Task: estimate the DFT (PBEsol) result for Na3LiNb4O12 (No. 146).
Answer: ΔE_mix vs. R3c LiNbO3 and R3c NaNbO3 12.16 meV per atom

Q: What does SevenNet-l3i5 (machine-learned potential) give for NaLiNb2O6 (R3)?
A: The ΔE_mix vs. R3c LiNbO3 and R3c NaNbO3 is 13.31 meV per atom.